Computed values

Compound, Space group, Case, Theory, Remark, Result
InAl4AsSb4, R3m, "neutral Sb vacancy (site 2 of 4), 70-atom cell, from the pure elements", r2SCAN, doubtful, ΔE_f 3.11 eV
Y3GeTe2, P-3m1, -, r2SCAN, -, density of electronic states g(E) within roughly 0.2 eV on either side of the Fermi level 0.323 states/eV per atom
HfZr6C2N5, Imm2, "O substituting for C (next to 2 Hf and 4 Zr), 1 in 4", AM05, doubtful: it includes the strain energy of another functional's geometry, energy of substitution -3.21 eV
rhombohedral YCd2BiO6, R3, "Ti_Bi defect, 1 in 4", HSE06, doubtful: it includes the strain energy of another functional's geometry, energy of substitution -4.71 eV
tetragonal Rb2OsCl4Br2, I4/mmm, "(100)-oriented surface, 10.7 Å film", LDA, -, work function Φ 5.39 eV
monoclinic NbW3S6Te2, Cm, "neutral v_S defect (site 2 of 6), 24-atom cell, from the pure elements", HSE06+D3(BJ), doubtful: it includes the strain energy of another functional's geometry, ΔE_f 4.13 eV
Y2PdGa, P4/mmm, "Al substituting for Ga, 1 in 8", r2SCAN, -, cell length a 3.529 Å; cell parameter along the c axis 7.131 Å; average distance from the dopant site to its 8 nearest neighbors 3.129 Å; ΔV_atom/V_atom 0.216 %
IrCoGe2, P4/mmm, "(110) surface, 4.1 Å film", PBEsol+SOC, -, work function Φ 4.99 eV